Simulation summary

HSE06 predicts that Sc₃Pt₄Zn₂ [#12] has a formation enthalpy of -1.13 eV/atom.
r²SCAN predicts that UIr₂Si₂ [#139] has a formation enthalpy of -0.99 eV/atom.
r²SCAN predicts that Rb₂MgZnF₆ [#225] has a formation enthalpy of -3.20 eV/atom.
HSE06 predicts that MgCuHfO₄ [#74] (remark: doubtful: it includes the strain energy of another functional's geometry) has a formation enthalpy of -2.50 eV/atom.
PBEsol+SOC gives ThSi2-type YSi2 [I41/amd] (remark: doubtful: it includes the strain energy of another functional's geometry) a formation enthalpy of -0.63 eV/atom.
GGA-PBEsol gives Co₂Au₅Si [#55] a formation enthalpy of 0.08 eV/atom.
GGA-PBEsol predicts that NaHf2Cl6 [P-31m] has a formation enthalpy of -1.59 eV/atom.
LDA predicts that Sc4AuNi2Zn [R-3m] (remark: doubtful: it includes the strain energy of another functional's geometry) has a formation enthalpy of -0.52 eV/atom.
revTPSS gives Ca₃Ag₂Sn [#123] (remark: doubtful: it includes the strain energy of another functional's geometry) a formation enthalpy of -0.39 eV/atom.
PET-OMat-S (machine-learned potential) predicts that HfZr₂N [#36] has a formation enthalpy of -0.96 eV/atom.
MACE-MPA-0 (machine-learned potential) gives CuSb₂PtO₆ [#146] a formation enthalpy of -0.99 eV/atom.
MACE-MPA-0 (machine-learned potential) predicts that K₂TlPO₄ [#44] has a formation enthalpy of -2.09 eV/atom.
RPA@r2SCAN predicts that SrPt₂GaAl [#119] has a formation enthalpy of -0.91 eV/atom.
MACE-MPA-0 (machine-learned potential) predicts that AuCd₂SnBi [#156] has a formation enthalpy of -0.01 eV/atom.
HSE06 predicts that Rb4AuI2Cl [Imma] has a formation enthalpy of -1.40 eV/atom.
r²SCAN gives Ag7Cu [Fm-3m] a formation enthalpy of 0.05 eV/atom.